Calculated properties

crystal; symmetry; theory; remark; result
TlSrSCl; R3m; LDA; doubtful: it includes the strain energy of another functional's geometry; formation energy -1.67 eV per atom
SrMgAu2In2; P-3m1; r2SCAN+SOC; -; density of states within about 0.2 eV of the Fermi level 0.362 states/eV per atom
K3TeF; Pm-3m; GGA-PBEsol; -; highest zone-centre vibration of the computed cell 216.6 cm⁻¹
Ti2MoSi; P42/mmc; BEEF-vdW; -; density of states within about 0.2 eV of the Fermi level 1.345 states/eV per atom